Computed values

the protolytic elimination of H2 from SiH(CH3)3 + CH3SH to form Si(CH3)3(SCH3) in the gas phase was studied in transition-state theory with Eckart tunneling on ωB97M-V//ωB97X-D3(BJ) (remark: this method missed its lab check on rates), where its log10 of the rate constant in cm³ molecule⁻¹ s⁻¹ (100 °C, high-pressure limit) equals -40.3, its log10 of the rate constant in cm³ molecule⁻¹ s⁻¹ (200 °C, high-pressure limit) equals -34.8, its log10 of the rate constant in cm³ molecule⁻¹ s⁻¹ (300 °C, high-pressure limit) equals -31.2 and its log10 of the rate constant in cm³ molecule⁻¹ s⁻¹ (400 °C, high-pressure limit) equals -28.6.
Sb diffusing interstitially in c-boron nitride (path: the lowest for long-range travel, charge +3) was studied in HSE06 (remark: depends on the cell's size; a rival form or path lies close; not checked against measurements), where its migration volume (positive if pressure raises the barrier) equals 6.2 Å³, its slope of the migration barrier with tensile biaxial strain in the (001) plane (minimum over orientations) equals -606 meV/%, its slope of the migration barrier with tensile biaxial strain in the (001) plane (maximum over orientations) equals 161 meV/%, its slope of the migration barrier with tensile strain under uniaxial stress along [110] (minimum over orientations) equals -422 meV/% and its slope of the migration barrier with tensile strain under uniaxial stress along [110] (maximum over orientations) equals 109 meV/%.